Calculations on a tungsten–vacancy defect pair (W_Hf–V_Hf) in monoclinic HfO₂ (P2₁/c) (-3 charge state, S = 1/2, symmetry close to C1) with DD-PBE0 on HSE06 geometries yield a total hafnium spin population of 0.04 electrons, a total oxygen spin population of 0.23 electrons and a total tungsten spin population of 0.72 electrons.